Simulation summary

compound & symmetry & system & functional & remark & result \\
\hline
NiAs-type CuSn & P63/mmc & - & PBEsol + Boltzmann transport & the same calculation in r2SCAN missed its lab check & electron-phonon resistivity at 673 K along [100] 11.4 μΩ·cm; phonon-limited electrical resistivity along c at 673 K 15.4 μΩ·cm; direction-averaged phonon-limited resistivity at 673 K 12.5 μΩ·cm \\
hexagonal palladium silicide (Pd$_2$Si) & P$\bar{6}$2m & - & PBEsol + Boltzmann transport & the same calculation in r2SCAN missed its lab check & electron-phonon resistivity at 673 K along [100] 53.1 μΩ·cm; phonon-limited electrical resistivity along c at 673 K 38.9 μΩ·cm; direction-averaged phonon-limited resistivity at 673 K 47.3 μΩ·cm \\
CdCu$_2$ Laves phase & P6$_3$/mmc & - & RPBE + Boltzmann transport & the same calculation in r2SCAN missed its lab check & electron-phonon resistivity at 673 K along [100] 16.0 μΩ·cm; phonon-limited electrical resistivity along c at 673 K 19.2 μΩ·cm; direction-averaged phonon-limited resistivity at 673 K 16.9 μΩ·cm \\
rhombohedral Pd$_3$Ca$_2$Ge & R$\bar{3}$m & - & r2SCAN + Boltzmann transport & this method missed its lab check & electron-phonon resistivity at 673 K along [100] 41.1 μΩ·cm; phonon-limited electrical resistivity along c at 673 K 21.0 μΩ·cm; direction-averaged phonon-limited resistivity at 673 K 31.2 μΩ·cm \\
hexagonal InPdLu & P$\bar{6}$2m & - & r2SCAN+SOC + Boltzmann transport & the same calculation in r2SCAN missed its lab check & electron-phonon resistivity at 673 K along [100] 121 μΩ·cm; phonon-limited electrical resistivity along c at 673 K 57.1 μΩ·cm; direction-averaged phonon-limited resistivity at 673 K 88.1 μΩ·cm \\
tetragonal Ni$_2$ZrSi$_2$ & I4/mmm & - & RPBE + Boltzmann transport & the same calculation in r2SCAN missed its lab check & electron-phonon resistivity at 673 K along [100] 41.6 μΩ·cm; phonon-limited electrical resistivity along c at 673 K 22.9 μΩ·cm; direction-averaged phonon-limited resistivity at 673 K 32.7 μΩ·cm \\
orthorhombic Ni$_3$Sb & Pmmn & a < b setting & r2SCAN+SOC + Boltzmann transport & the same calculation in r2SCAN missed its lab check & electron-phonon resistivity at 673 K along [100] 21.5 μΩ·cm; electron-phonon resistivity at 673 K along [010] 36.5 μΩ·cm; phonon-limited electrical resistivity along c at 673 K 28.1 μΩ·cm; direction-averaged phonon-limited resistivity at 673 K 27.4 μΩ·cm \\
Ti2SnC MAX phase & P63/mmc & - & PBEsol + Boltzmann transport & the same calculation in r2SCAN missed its lab check & electron-phonon resistivity at 673 K along [100] 27.9 μΩ·cm; phonon-limited electrical resistivity along c at 673 K 64.1 μΩ·cm; direction-averaged phonon-limited resistivity at 673 K 34.4 μΩ·cm \\